First-principles data

| compound | space group | theory | result |
|---|---|---|---|
| RbPb$_2$IO$_6$ | P2$_1$/c | r²SCAN | formation energy from the elements -1.05 eV atom⁻¹ |
| CaAu$_2$GaSn | P4/nmm | r²SCAN | plasma frequency 5.50 eV; v$_F$,rms 7.75 ×10⁵ m/s; ρ$_0$ × λ 13.5 ×10⁻¹⁶ Ω m²; minimum plasma energy ħω_p 3.68 eV; ħω_p (max) 6.22 eV; resistivity–mean free path product along the best axis 10.5 ×10⁻¹⁶ Ω m² |
| NiNpF$_6$ | Fm$\bar{3}$m | r2SCAN+U | magnitude of m$_s$(Ni) with SOC 1.75 Bohr magnetons; magnitude of m$_s$(Np) with SOC 2.48 Bohr magnetons; net μ$_{spin}$ (SOC) 4.87 μB per formula unit |
| Y2SiO4S | Pbcm | r²SCAN | Y 4d orbital occupancy per atom 1.3; DOS-weighted average of E − E$_{VBM}$ over occupied Y 4d states -4.79 eV; Si 3p orbital occupancy per atom 0.9; DOS-weighted average of E − E$_{VBM}$ over occupied Si 3p states -6.83 eV; O 2p orbital occupancy per atom 5.0; DOS-weighted average of E − E$_{VBM}$ over occupied O 2p states -5.24 eV |
| BaCu13 | Fm-3c | r²SCAN | perceptual lightness L* 83; CIELAB red-green coordinate a* 2; b* value 6; chroma C* 6 |
| NiCu$_4$Zn | C2/m | r²SCAN | principal component of the electric field gradient at the nickel site 1.41 ×10²¹ V/m²; EFG asymmetry parameter η at the Ni site 0.63; abs(C$_Q$) for Ni 5.52 MHz; highest Ni NQR frequency 2.94 MHz; principal component of the electric field gradient at the zinc site -1.99 ×10²¹ V/m²; EFG asymmetry parameter η at the Zn site 0.01 |
| Mn2FeCo | F-43m | r²SCAN | local magnetic moment on Fe 2.92 Bohr magnetons; local magnetic moment on Co 1.84 Bohr magnetons |
| CaLa$_3$Ge$_2$ | Pmc2$_1$ | r²SCAN | maximum ρλ over the transport axes 108 ×10⁻¹⁶ Ω m²; transport spin polarisation 33 % |
| Ba$_4$PbZr$_3$O$_{12}$ | Im$\bar{3}$m | r2SCAN shifted to the HSE06 gap | optical absorption edge at 10 μm⁻¹ (direct transitions only) 4.99 eV; direct-transition absorption coefficient α(589 nm) 0.00 per μm; photovoltaic efficiency limit of a 0.5 μm film from direct optical transitions 0.0 % |
| Mg14CuSn | P-6m2 | r²SCAN | formation energy from the elements 0.00 eV atom⁻¹ |
| Rh$_2$IrPt$_2$ | Immm | r²SCAN | Rh 4d orbital occupancy per atom 8.2; centre of gravity of the occupied Rh 4d states with respect to the Fermi energy -3.10 eV; Ir 5d orbital occupancy per atom 7.8; centre of gravity of the occupied Ir 5d states with respect to the Fermi energy -3.71 eV; Pt 5d orbital occupancy per atom 8.9; centre of gravity of the occupied Pt 5d states with respect to the Fermi energy -3.76 eV |
| MgIn$_5$Te$_8$ | C2 | r2SCAN+rVV10 | indium 5s density of states at the Fermi energy per eV per indium atom 0.29; indium 5p density of states at the Fermi energy per eV per indium atom 0.072; tellurium 5s density of states at the Fermi energy per eV per tellurium atom 0.025; tellurium 5p density of states at the Fermi energy per eV per tellurium atom 0.22 |